First-principles data

bare (111)-oriented platinum surface, surface Pt atom (bonded to H and 9 Pt, and to C of the adsorbate; 0.2 Å above the adsorbate-free surface's top heavy atom) beside reacted dicobalt hexacarbonyl tert-butylacetylene (split into C12H9Co2O6 (on Pt) and H (on Pt)), θ = 0.94 nm⁻²
functional: r²SCAN+rVV10
remark: other products may be lower
Pt-H bond distance: 1.92 Å
shortest Pt–Pt bond: 2.71 Å
Pt-Pt bond length (max): 2.97 Å
Pt–C bond length to the adsorbate: 2.15 Å